fluorinated alpha-Al2O3(0001), 10.2 F/nm², reaction Al(acac)2* + F* + Sn(acac)2(g) → Al(acac)3* + SnF(acac)(g) at a top Al atom (originally bonded to 3 F and 3 O), in a rebuilt form of the surface, 1.37 nm² cell; RPBE//r²SCAN+rVV10 (remark: not checked against measurements; a state may be metastable; crowded by its periodic images; the starting site has a lower form; the surface has many rebuilt forms, and lower ones may exist); reaction energy of ligand uptake: 1.15 eV